Simulation summary

A (31-1)-oriented surface of monoclinic Ca2Rh3O8 (calcium rhodium oxide) [C2/m] (terminated by 2 O, with Rh beneath) was studied in DFT (r2SCAN), where its perpendicular relaxation of the outermost oxygen atoms away from the slab's central plane equals -0.04 angstrom. Within DFT (r2SCAN), the triclinic B9Rb4S9 (001) surface [P-1] (Rb-terminated, with S beneath) is found to have a perpendicular relaxation of the outermost rubidium atoms away from the slab's central plane of -0.07 angstrom. Within r2SCAN with HSE06 band edges, Cu replacing Ga (Cu_Ga) in wurtzite GaN (Δμ at the growth limit of lowest defect ΔHf) is found to have an E_form at the VBM (q = 0) of 4.06 eV, an E_form at the VBM (q = -1) of 5.58 eV and an E_form at the VBM (q = -2) of 8.36 eV. Within hybrid DFT (HSE06), Al replacing In (Al_In) in corundum-type In2O3 is found to have a (+1/0) level relative to the valence band maximum of 0.65 eV and a (+1/0) level's depth below the conduction band minimum of 2.09 eV. Within r2SCAN+rVV10 with HSE06 band edges, Al replacing Zn (Al_Zn) in rhombohedral K4ZnAs2 (potassium zinc arsenide) [R-3m] (Δμ at the growth limit of lowest defect ΔHf) (remark: further charges may be stable) is found to have an E_form at the VBM (q = +1) of -0.14 eV and an E_form at the VBM (q = -1) of 2.73 eV. Within hybrid DFT (HSE06), N on Zn's site in Zn2GaPN4 [I-4] (site 2a at 0 0 0) (remark: further charges may be stable) is found to have a (+2/+1) level relative to the valence band maximum of 0.05 eV, a (+2/+1) level's depth below the conduction band minimum of 3.83 eV, a (+1/0) level relative to the valence band maximum of 1.32 eV, a (+1/0) level's depth below the conduction band minimum of 2.56 eV, a (0/-1) level relative to the valence band maximum of 2.53 eV and a (0/-1) level's depth below the conduction band minimum of 1.35 eV. Within DFT (r2SCAN), a self-trapped electron in monoclinic LaTaO4 [P21/c] is found to have an E_trap of 0.07 eV, an Ec − Et of 1.45 eV and a lattice distortion energy of 1.38 eV. Ge and Mg on each other's sites in MgGeAs2 [I-42d] (charge: 0) was studied in DFT (r2SCAN), where its formation energy of a close antisite pair equals 1.23 eV.